First-principles data

polar Pca2₁ phase of ZrO2 with 6.25 cat.% Gd and compensating vacancies on 1.56% of O sites, film constrained in plane to the (001) net of the polar phase, biaxially strained by -3%, own lowest-energy orientation, alloy modeled by one Zr30Gd2O63 SQS by r²SCAN+rVV10 (remark: not checked against measurements) → shortest pseudocubic lattice parameter 4.935 angstrom, intermediate edge length of the pseudocubic cell 5.118 angstrom, maximum pseudocubic lattice parameter 5.348 angstrom
F_O defect in a-In-Ga-Zn-O with a cation ratio of In:Ga:Zn = 2:1:2, oxygen position formerly bound to gallium (1.90 Å) and zinc (2.05, 2.05, 2.05 Å), electron chemical potential at the CBM, atomic references ½F2 and ½O2 by HISS (remark: a learned potential made the glass; not checked against measurements; one site in one model; includes a lasting rearrangement of the glass) → formation energy in charge state -1 1.23 eV
clean Mo(110), reaction Mo(CO)6 → Mo(CO)5* + CO* at a full inhibitor layer of butanoic acid (bound by nPrCOOH → C4H7O* + O* + ½ H2; 3.9 per nm²), at a gas pressure of 10 Pa, in a 1.54 nm² simulation cell by transition-state theory on optB88-vdW//r²SCAN+rVV10 (remark: not checked against measurements; an unconfirmed saddle; the inhibitors move aside, over an unknown barrier; with estimated vibrations) → base-10 logarithm of the unimolecular rate constant from the adsorbed state in s⁻¹ at 250 °C -8.0
hydrogen interstitial (H_i) in amorphous In-Ga oxide with In:Ga = 1:1, 180-atom model no. 8 by HSE06 (remark: a learned potential made the glass; the activation energy is too high, to judge by measurements) → long-range diffusion barrier relative to the most stable site, q = +1 1.61 eV
the 180° domain wall on (010) in polar orthorhombic (Pca21) HfO2, with the tetragonal pattern kept and the polar layers in register by r²SCAN+rVV10 → mean Hf bond length inside a domain 2.143 angstrom, avg. Hf bond length, DW region 2.160 angstrom, avg. Hf bond length, DW migration TS 2.148 angstrom
gas-phase dissociative ionization e⁻ + TaCl3(OMe) → TaCl2(OMe) + Cl⁺ + 2 e⁻ by r²SCAN-D4//ωB97X-D3(BJ) (remark: not checked against measurements) → thermodynamic threshold energy at 0 K 17.44 eV
Cu2O(100) with bridging OH at an areal density of 5.6/nm², standing in for copper's native oxide, reaction O-H* + MoCl5 → O-MoCl4* + HCl at a full inhibitor layer of aniline (bound by aniline + OH* → C6H6N* + H2O; 4.2 per nm²), less one molecule per cell,, slab cell with a surface area of 1.43 nm² by rev-vdW-DF2//r²SCAN+rVV10 (remark: not checked against measurements; an unconfirmed saddle) → ETS − E(separated reactants) -0.22 eV, ΔETS = ETS(with inhibitor) − ETS(without inhibitor), best site on each surface 1.27 eV
corundum (alumina), Zn substitutional on Al, net charge -1 e by r²SCAN → zinc–oxygen distance for the 3 closest oxygen neighbors 1.94 angstrom, Zn–O bond-stretching force constant (3 nearest O neighbours) 8.1 eV/Å², Zn–O distance (4th to 6th nearest O atoms) 2.19 angstrom, k_stretch(Zn–O) for the 4th–6th nearest O 1.1 eV/Å²
non-crystalline In-Ga oxide of metal composition In:Ga = 1:5, Ga atom (neighbours O at 1.83, 1.91 and 1.91 Å; nearest metal Ga at 3.04 Å; 1.8 Å from the defect) with the most spin in its sphere at an O vacancy (charge +1; the missing O was bonded to 3 Ga; nearest metals Ga at 1.8 Å, Ga at 1.8 Å, Ga at 2.1 Å, Ga at 3.6 Å and Ga at 3.7 Å) by r²SCAN (remark: not checked against measurements; a learned potential made the glass; this method's Ga and In couplings were 30 to 70% too small in two measured radicals; the isotropic part lacks core polarization; this form is never the stable one in HSE06) → isotropic average Tr(A)/3 of the ⁶⁹Ga hyperfine tensor 2462 MHz, principal hyperfine parameter Aii(⁶⁹Ga), smallest by absolute value 2395 MHz, intermediate-magnitude principal component of the gallium-69 hyperfine interaction 2398 MHz, principal value of A(⁶⁹Ga) with the largest magnitude 2592 MHz
gaseous SiCl2I2 by PBE0-D3(BJ) → permanent dipole moment 0.51 D, energy of the highest occupied molecular orbital (HOMO) -7.93 eV, computed HOMO/LUMO gap, ΔE(H-L) 5.90 eV, zero-point energy 14.9 kJ/mol, standard-state entropy at 298 K 385 J/(mol K)
vapor-phase ligand metathesis of PtF6 with AlCl3 giving PtClF5 and AlCl2F by ωB97M-V//ωB97X-D3(BJ) → Eckart-barrier tunneling enhancement factor at the highest saddle point at 100 °C 1, Eckart-barrier tunneling enhancement factor at the highest saddle point at 200 °C 1, Eckart-barrier tunneling enhancement factor at the highest saddle point at 300 °C 1, Eckart-barrier tunneling enhancement factor at the highest saddle point at 400 °C 1
decomposition of surface-bound CH3NC to CH2NC* and H* on Ru/Si-terminated CsCl-type RuSi (110) by harmonic transition-state theory on r²SCAN+rVV10//rev-vdW-DF2 (remark: the same calculation in rev-vdW-DF2 missed its lab check on barriers) → log10(k1/s⁻¹), forward step, T = 200 °C -2.2, log10(k1/s⁻¹), forward step, T = 300 °C -0.1, log10(k1/s⁻¹), forward step, T = 400 °C 1.4, log10 of the backward rate constant in site⁻¹ s⁻¹ at 300 °C and unit coverages 7.6
amorphous In-Ga-Zn oxide (In:Ga:Zn = 3:1:1), O atom (bonded to 3 In; 3.94 Å from the defect) at an O vacancy (charge +2; the missing O was bonded to 2 In and 2 Zn; nearest metals In at 2.0 Å, Zn at 2.3 Å, Zn at 2.3 Å, In at 3.0 Å and Zn at 3.4 Å) by HSE06 on r²SCAN geometries (remark: such values missed their lab check; a learned potential made the glass; includes a lasting rearrangement of the glass) → ¹⁷O C_Q 4.75 MHz
gaseous difluoromethane (CH2F2), C atom (bonded to 2 H and 2 F), molecule in isolation by r²SCAN ΔSCF on r²SCAN+rVV10 geometries → vacuum-referenced C 1s core-level binding energy calibrated against one experimental peak 296.35 eV, carbon 1s core-electron binding energy shift (ΔCEBE) from C bonded to 4 H in gaseous CH4 5.51 eV, initial-state term of ΔEB(C 1s) relative to C attached to 4 H in CH4 gas 5.09 eV, C 1s final-state shift (screening part only) vs. C bonded to 4 H in CH4(g) 0.42 eV
Ge (germanium), Hg substitutional, M_tot = 1 μ_B at q = -1, M_tot = 0 μ_B at q = -2 by DD-r²SCAN → ΔQ in the one-dimensional configuration coordinate diagram (-1/-2) 1.28 amu^½ Å, maximum atomic displacement between charge states -1 and -2 0.04 angstrom
gaseous PMe2(NHMe), name: dimethyl(methylamino)phosphine by ωB97M-V without VV10//ωB97X-D3(BJ) → molecular dipole moment 1.47 D
α-Si3N4 (P31c), B on N's site, on the 2a site with 3 Si neighbours at a mean 1.73 Å by DD-RSH-CAM → PL band width W(300 K) for hole capture by the -1 state 0.75 eV
NiAl (nickel monoaluminide) (Pm-3m, no. 221), Ag substitutional on Al, rich limits from the elemental reference phases or the onset of spontaneous vacancy formation, neglecting secondary compound phases by r²SCAN (remark: not checked against measurements) → Ag impurity formation energy in the Ni-rich limit, referenced to bulk Ag 0.61 eV, Ag impurity formation energy in the Al-rich limit, referenced to bulk Ag 1.67 eV
SiH2I2 adsorbed on the clean p(2×2) Si0.5Ge0.5(100) surface with buckled dimers, molecularly adsorbed at 0.82 per nm² by RPBE-D3//r²SCAN+rVV10 (remark: the same calculation in r2SCAN+rVV10 missed its lab check; one random arrangement of the alloy; at best metastable, as a reacted form is lower in r2SCAN+rVV10) → adsorption energy, defined as E(adsorbate/surface) − E(surface) − E(free adsorbate) -0.66 eV
hydrogen-terminated silicon (110) surface with one H atom on each topmost Si, reaction Si-H* + AsH3 → Si-AsH2* + H2, slab cell with a surface area of 1.25 nm² by rev-vdW-DF2//r²SCAN+rVV10 (remark: r2SCAN+rVV10 missed its lab check on barriers) → ΔE‡ (from the adsorbed state) 1.93 eV, ETS − E(separated reactants) 1.77 eV
neutral V atom interacting with a neutral As atom in vacuum, lowest electronic state found, unrestricted calculation by scalar-relativistic r²SCAN → number of spin-up minus spin-down electrons with the atoms 0.6 Å apart 0.00, number of spin-up minus spin-down electrons with the atoms 0.7 Å apart 0.00, number of spin-up minus spin-down electrons with the atoms 0.8 Å apart 0.00, number of spin-up minus spin-down electrons with the atoms 0.9 Å apart 0.00, number of spin-up minus spin-down electrons with the atoms 1 Å apart 2, number of spin-up minus spin-down electrons with the atoms 1.1 Å apart 4
the gas-phase ligand exchange Ru(CH3)Cp(CO)2 + AlH3 → RuH(CH3)(CO)2 + AlH2Cp by ωB97X-D3(BJ) → r_Ru–H (new bond in product 1) 1.54 angstrom, MBO of the newly formed Ru–H bond in product 1 0.92, partial atomic charge (Hirshfeld) on Ru in product 1 0.38 e, new Al–C bond length in the second product 2.23 angstrom, Mayer bond index for the Al-C bond formed in the second product 1.88, Hirshfeld atomic charge of Al in the second reaction product 0.40 e
otherwise H-covered 4H-SiC(000-1), reaction SiH3Cl(g) → SiH3* + Cl* (dissociative adsorption) at two neighbouring top atoms (bare C and bare C), 0.98 nm² cell by r²SCAN+rVV10 (remark: its electronic state is in doubt) → q_Bader of the reacting Si atom at the TS 2.73 e, q_Bader of the reacting Cl atom at the TS -0.79 e
amorphous 4:1:1 indium-gallium-zinc oxide, O atom (bonded to 3 In and 1 Zn; 3.05 Å from the defect) at an O vacancy holding one H (charge -1; as H on metal; the missing O was bonded to 3 In and 1 Ga; nearest metals In at 1.6 Å, In at 1.7 Å, In at 2.5 Å, In at 3.3 Å and In at 3.4 Å) by HSE06 on r²SCAN geometries (remark: such values missed their lab check; a learned potential made the glass; it may ionize in a larger cell; metals trap two of the electrons, and in HSE06 such forms are almost never as stable as charge +1) → ¹⁷O C_Q -2.70 MHz
gas-phase reaction Cd(NEtMe)2 → Cd(NEtMe) + NEtMe by ωB97M(2)//PBE0-D3(BJ) (remark: not checked against measurements) → bond dissociation enthalpy, ΔH_298 236.1 kJ/mol
clean W(110), reaction [C2H3O2]* + HfCl4 → Cl* + [C2H3O2]HfCl3* at a full inhibitor layer of acetic acid (bound by AcOH → C2H3O2* + ½ H2; 7.4 per nm²), slab cell with a surface area of 1.48 nm² by r²SCAN+rVV10 (remark: not checked against measurements; an unconfirmed saddle) → ETS − E(separated reactants) 1.82 eV, ΔE‡ (from the adsorbed state) 2.85 eV
GaSb (gallium antimonide), Mg substitutional on Ga, defects of charge -1, ignoring scattering from mobile carriers by PBEsol (partly with r²SCAN force constants) + T-matrix and Boltzmann transport (remark: the same calculation in r2SCAN missed its lab check on dopants that give free carriers; the defect's scattering is probably a little low; the host's gap nearly or wholly closes in this functional) → phonon thermal conductivity at 300 K and a defect density of 1 × 10¹⁷ cm⁻³ 29.9 W/m-K, lattice thermal conductivity κL (300 K, 1e18 defects/cm³) 29.5 W/m-K, lattice thermal conductivity at 300 K for a defect concentration of 1 × 10¹⁹ cm⁻³ 26.5 W/m-K, lattice contribution to the thermal conductivity at 300 K with 1 × 10²⁰ defects per cm³ 17.2 W/m-K, κL at 300 K with 1 × 10²¹ defects/cm³ 7.85 W/m-K
RuAl (CsCl prototype) with Ru replaced by Mo at the Σ5 [001](310) STGB, segregant areal density 1.18 nm^-2 by RPBE (remark: not checked against measurements) → minimum E_seg with respect to an equivalent bulk RuAl site (negative if bound) -1.13 eV
the gas-phase reaction W(OEt)6 + H2O → W(OH)(OEt)5 + EtOH by ωB97M(2)//PBE0-D3(BJ) (remark: not checked against measurements) → 298 K reaction enthalpy 19.3 kJ/mol
one N atom replacing one O atom in amorphous Ga-Zn oxide (Ga:Zn atomic ratio 2:1), at an O site with original Ga–O bonds of 1.85 and 1.92 Å and Zn–O bonds of 2.20 and 2.24 Å by HSE06 (relaxed in HSE06) (remark: a learned potential made the glass; not checked against measurements, and a related check on crystals missed; the RPA puts such levels lower in energy; one site in one model; may include the glass's own relaxation) → Ec − ε(−/+) 1.49 eV
melt-quenched amorphous InGaZnO4 (quench rate 270 K/ps), O atom (bonded to 2 In, 1 Ga and 1 Zn; 2.46 Å from the defect) at an O vacancy (charge +2; the missing O was bonded to 2 In and 2 Zn; nearest metals In at 2.4 Å, Zn at 2.4 Å, In at 2.4 Å, Zn at 2.5 Å and Zn at 3.2 Å) by r²SCAN (remark: not checked against measurements; a learned potential made the glass; without the cell's charged background, about 0.2 eV higher per unit of positive charge; with the core hole its sign may differ) → initial-state chemical shift of the O 1s binding energy from its mean in the defect-free film 0.60 eV, O 1s binding energy shift in the initial-state approximation, relative to the same atom without the defect 0.61 eV
neutral Li atom interacting with a neutral Br atom in vacuum, lowest state found, repulsive part of V(R), classical collision of moving Li with stationary Br, lab-frame projectile energy by scalar-relativistic r²SCAN (remark: not checked against measurements) → nuclear stopping cross-section Sn(E) at E = 109 eV 30.0 eV Å², nuclear stopping cross-section Sn(E) at E = 326 eV 45.0 eV Å², nuclear stopping cross-section Sn(E) at E = 1087 eV 60.1 eV Å², nuclear stopping cross-section Sn(E) at E = 3261 eV 66.3 eV Å²